First-principles data

At the r²SCAN+rVV10 and HSE06 level, MgMnSe2 in P-4m2, No. 115 shows a max. thickness-shear k² of 2.7 %, a largest thin-film piezoelectric coefficient e_31,f of 0.22 C m⁻² and a max. energy harvesting FoM of 0.72 GPa. At the r²SCAN level, chalcopyrite GaInP2 shows a max. thickness-shear k² of 0.0 %, a largest thin-film piezoelectric coefficient e_31,f of 0.05 C m⁻² and a max. energy harvesting FoM of 0 GPa.